We ran r2SCAN on CaZrCu4Al2 in P-6m2, no. 187 and found that its G is 48.3 GPa, its Young's modulus is 121 GPa, its Poisson coefficient is 0.25, its ρ_calc is 5.48 g/cm³, its inverse volume compressibility is 76.8 GPa and its universal anisotropy index A^U is 0.52.